Calculated properties

SrMg9Zn2 in I41/amd, tetragonal
functional: r2SCAN meta-GGA
interband contribution to ε_2 at 0.5 eV: 99
interband contribution to ε_2 at 0.75 eV: 99
interband contribution to ε_2 at 1 eV: 90
interband contribution to ε_2 at 1.25 eV: 62
interband contribution to ε_2 at 1.5 eV: 41
interband contribution to ε_2 at 2 eV: 19

CsYbCl3 in Pm-3m, cubic
functional: r2SCAN+rVV10 shifted to the HSE06 gap
E_onset (direct absorption, α = 10/μm): 3.56 eV
α_dir(589 nm): 0.00 per μm
ideal solar cell efficiency for a 0.5 μm thick absorber with direct absorption only: 2.3 %

C10H10Cl2N2OS in P-1
functional: r2SCAN + SOC
valence-band spin splitting: 0.00 meV
valence-band spin-splitting coefficient α: 0.00 eV Å
energy separation of the spin-split conduction bands: 0.00 meV
conduction-band spin-splitting coefficient α: 0.00 eV Å

Ba2CuSb3 in Fmmm
functional: r2SCAN+rVV10
calculated band gap with SOC: 0.00 eV

BaZnIn in P-6m2
functional: r2SCAN meta-GGA
density of states at the Fermi level: 0.48 per eV per atom

NbFe2B4 in Immm, orthorhombic
functional: r2SCAN meta-GGA
remark: metallic, and in good metals electrons carry most of the heat
Pugh's ratio B/G: 1.24
speed of longitudinal sound waves: 8.63 km/s
shear wave velocity: 5.38 km/s
average sound speed v_avg: 5.93 km/s
θ_Debye: 859 K
κ_ph,min: 2.6 W m-1 K-1

YMg2Au in Cmcm
functional: r2SCAN meta-GGA
ω_p: 4.05 eV
root mean square (RMS) electron velocity on the Fermi surface: 4.90 ×10⁵ m/s
bulk resistivity × electron mean free path: 16.3 ×10⁻¹⁶ Ω m²
minimum plasma frequency: 3.56 eV
largest intraband plasma frequency: 4.85 eV
product of resistivity and electron mean free path along the most favourable axis: 11.9 ×10⁻¹⁶ Ω m²

V3Co20B6 in Fm-3m, cubic
functional: r2SCAN meta-GGA
density of states at the Fermi level: 0.79 per eV per atom

ordered BI2Br in Pm, monoclinic
functional: r2SCAN+rVV10 shifted to the HSE06 gap
static refractive index n(0): 1.94
ε_∞: 3.78
refractive index n (λ = 589 nm): 2.01
Δn(λ → ∞): 0.336
birefringence value (Δn) at λ = 589 nm: 0.390
Abbe number: 18

Cs2Li2CeO4 in C2/m, monoclinic
functional: r2SCAN meta-GGA
zz component of the Cs electric-field-gradient tensor in its principal axis system: -8.66 ×10²¹ V/m²
cesium electric field gradient (EFG) asymmetry parameter: 0.19
Cs NQCC (absolute value): 0.718 MHz
highest ν_NQR(Cs): 0.153 MHz
zz component of the Li electric-field-gradient tensor in its principal axis system: 0.194 ×10²¹ V/m²
lithium electric field gradient (EFG) asymmetry parameter: 0.28

AgPbBr4 in P21/c
functional: r2SCAN+rVV10
⟨V_Bader⟩(Ag): 17.9 Å³
⟨V_Bader⟩(Pb): 25.0 Å³
⟨V_Bader⟩(Br): 36.0 Å³

BaNiHfS3 in Cmcm, orthorhombic
functional: r2SCAN meta-GGA
elastic stiffness C11: 167 GPa
elastic stiffness C12: 49.2 GPa
elastic stiffness C13: 28.8 GPa
elastic stiffness C22: 119 GPa
elastic stiffness C23: 49.2 GPa
elastic stiffness C33: 191 GPa

Cs4Pa3US12 in Im-3m, cubic
functional: r2SCAN+rVV10
U 5f PDOS per atom integrated over occupied states: 2.8
barycentre of the filled part of the U 5f band referenced to the valence band edge E_v: -1.01 eV
S 3p PDOS per atom integrated over occupied states: 4.5
barycentre of the filled part of the S 3p band referenced to the valence band edge E_v: -1.90 eV

FrPtIO6 in P312, trigonal
functional: r2SCAN meta-GGA
first-neighbor distance r(I–O): 1.91 Å
first-neighbor distance r(Pt–O): 2.01 Å
first-neighbor distance r(Fr–O): 3.11 Å

BaCrRuP2 in I-4m2, tetragonal
functional: r2SCAN meta-GGA
resistivity × MFP, worst axis: 73.8 ×10⁻¹⁶ Ω m²

MgRuIrSi in F-43m
functional: r2SCAN meta-GGA
unscreened plasma energy of the conduction electrons: 6.64 eV
energy of the lowest-lying plasmon: 21.06 eV
solar absorptance at zero transmittance: 43 %
visible light transmittance of a 10 nm film: 40 %
average imaginary part of the interband relative permittivity (800–2500 nm): 4.6

Tl2InTiBr6 in P-1, triclinic
functional: r2SCAN+U+rVV10
distance to the convex hull: 33 meV/atom
density ρ: 5.34 g/cc
spin-orbit-corrected formation energy per atom: -1.036 eV/atom

half-Heusler MnRhSb
functional: r2SCAN meta-GGA
ω_p: 5.52 eV
root mean square (RMS) electron velocity on the Fermi surface: 6.20 ×10⁵ m/s
bulk resistivity × electron mean free path: 10.5 ×10⁻¹⁶ Ω m²
current spin polarisation P: 43 %

K3ErSb2O6 in P-3m1, trigonal
functional: r2SCAN meta-GGA
cell volume per atom: 18.5 A^3/atom

C17H18N4S in P-1, triclinic
functional: r2SCAN+rVV10
effective mass of electrons: 2.60 m_e

Na2USnS4 in P2/m, monoclinic
functional: r2SCAN meta-GGA
conduction-band effective mass along b: 3.6 m_e
electron mass parallel to the a-axis: 15 m_e

MnFe4Ir15 in P4/mmm, tetragonal
functional: r2SCAN meta-GGA
PDOS(E_F) of manganese 3d orbitals per eV per atom of Mn: 0.46
PDOS(E_F) of iron 3d orbitals per eV per atom of Fe: 0.45
PDOS(E_F) of iridium 5d orbitals per eV per atom of Ir: 0.79

CaMgPd in Pnma, orthorhombic
functional: r2SCAN meta-GGA
σ_abs/V for a small spherical nanoparticle in water at λ = 400–700 nm: 31 μm²/μm³
σ_abs/V for a small spherical nanoparticle in water at λ = 700–1350 nm: 4.6 μm²/μm³

CsAgPb2Cl6 in P1, triclinic
functional: r2SCAN shifted to the HSE06 gap + SOC
refractive index at 589 nm in a direction 30° from the b axis: 2.06
refractive index at 589 nm in a direction 23° from the a axis: 2.12
n at 589 nm along the indicatrix axis 37° from the crystallographic c axis: 2.14

Cs3Ag2HgCl9 in P-3m1, trigonal
functional: r2SCAN+rVV10
unscreened plasma energy of the conduction electrons: 2.16 eV
minimum principal-axis bare plasma energy ħω_p,min: 2.10 eV
energy of the lowest-lying plasmon: 1.73 eV
optical transparency window width ΔE above the plasmon: 1.55 eV
solar absorptance at zero transmittance: 68 %
visible light transmittance of a 10 nm film: 93 %

PtAg8Au2 in Immm, orthorhombic
functional: r2SCAN meta-GGA
CIELAB lightness L*: 86
a* (CIELAB colour): -1
CIE b*: 8
CIELAB chroma: 8

K4AgMg3F12 in Im-3m, cubic
functional: r2SCAN meta-GGA
ΔE_f: -3.16 eV/atom

Y2HfO5 in Cmcm, orthorhombic
functional: r2SCAN meta-GGA
E(VB) − E(VB−1): 0.27 eV

Sc3Cu2Ge4 in C2/m, monoclinic
functional: r2SCAN meta-GGA
unscreened plasma energy of the conduction electrons: 3.22 eV
minimum principal-axis bare plasma energy ħω_p,min: 2.68 eV
energy of the lowest-lying plasmon: 16.21 eV
solar absorptance at zero transmittance: 47 %
visible light transmittance of a 10 nm film: 21 %
width of the hyperbolic region: 0.00 eV

Sr3Rh2Sb4 in C2/m, monoclinic
functional: r2SCAN+rVV10
unscreened plasma energy of the conduction electrons: 2.39 eV
minimum principal-axis bare plasma energy ħω_p,min: 1.12 eV
energy of the lowest-lying plasmon: 13.40 eV
−ε′/ε″ (633 nm): 0.01
solar absorptance at zero transmittance: 51 %
visible light transmittance of a 10 nm film: 38 %

BiNi2Te2 in R-3m
functional: r2SCAN+rVV10
resistivity × MFP, worst axis: 15.5 ×10⁻¹⁶ Ω m²

NiTiMoO6 in P42nm
functional: r2SCAN+U
first-neighbor distance r(Mo–O): 1.90 Å
first-neighbor distance r(Ti–O): 1.93 Å
first-neighbor distance r(Ni–O): 2.04 Å